Calculated properties

In2AlP2Sb (space group Imm2, No. 44) was studied in MACE-MPA-0 (machine-learned potential) (remark: without LO-TO splitting), where its highest phonon wavenumber at q = 0 (without LO–TO splitting) equals 363 1/cm. PdNiB (space group Pmn21, No. 31) was studied in SevenNet-0 (machine-learned potential) (remark: without LO-TO splitting), where its highest phonon wavenumber at q = 0 (without LO–TO splitting) equals 559 1/cm.